DFT results

When MoTi [Cmmm] (+3% uniaxial strain along [001]) is calculated with EAM (force field) (remark: doubtful: it relaxed to a cell whose proportions differ from the given one's by over 8%; without LO-TO splitting), the highest Γ-point phonon frequency is 268 cm^-1.

When BGaP2 [R3m] is calculated with DFT-PBE, the shear sound speed (polycrystalline) is 4.609 km s⁻¹ and the elastic Debye temperature θ_D is 599.9 K.